| Formula | Space group | System | Method | Distance from the F atom to its nearest neighbour, S (charge +1) [Å] | Distance from the F atom to its nearest neighbour, Zn (charge -1) [Å] |
|---|---|---|---|---|---|
| zinc blende ZnS | F-43m | F interstitial | DD-RSH-CAM | 1.65 | 2.15 |